With DFT (r2SCAN), we obtain for a (023) slab of N2 Si1 Ti4 (Cmcm, #63) a work function of 3.56 eV.
Calculations on RaF2 (Fm-3m) with hybrid DFT (HSE06) yield a calculated band gap of 7.90 eV.
Calculations on an Ir atom occupying a Si lattice site (Ir_Si) in ordered MgSiAs₁.₅P₀.₅ (C2, #5) with the study of a defect (r2SCAN, along one configuration coordinate) yield a width of the defect's emission band at half its height, at 300 K of 0.25 eV and a defect's Huang-Rhys factor of 6.8.
With r2SCAN+rVV10, we obtain for a (103) slab of As4 Se1 Th5 (Immm, #71) a surface energy of 1.31 J/m2.